When Ti₃WCN (No. 38) is calculated with PBEsol, the ΔE_f is -0.89 eV/atom.
When barium gallate (No. 227) is calculated with LDA (remark: doubtful: it includes the strain energy of another functional's geometry), the ΔE_f is -2.20 eV/atom.
When InCdSbSe (No. 160) is calculated with PET-OMAD-S (machine-learned potential), the ΔE_f is -0.29 eV/atom.
When CdSrH₂O₂F₂ (No. 6) is calculated with r2SCAN+D3(BJ)-ATM, the ΔE_f is -2.25 eV/atom.
When CaBaGeS₄ (No. 11) is calculated with PBEsol, the ΔE_f is -1.47 eV/atom.
We ran RPA@r2SCAN on Al₃Ru₄Ge (No. 229) and found that its ΔE_f is -0.59 eV/atom.
We ran PBEsol on Zr3WO8 (P1) and found that its ΔE_f is -3.01 eV/atom.
When InBiS₂ (No. 160) is calculated with r2SCAN, the ΔE_f is -0.41 eV/atom.
We ran WC on TlRhNbLi (No. 216) and found that its ΔE_f is -0.20 eV/atom.
When SnHgAg₂S₄ (No. 121) is calculated with PET-MAD-S 1.6 (machine-learned potential), the ΔE_f is -0.32 eV/atom.
When YCoC2 (Amm2) is calculated with LDA, the ΔE_f is -0.46 eV/atom.
We ran LAK on PtNiCl₆ (No. 148) (remark: doubtful: it includes the strain energy of another functional's geometry) and found that its ΔE_f is -0.85 eV/atom.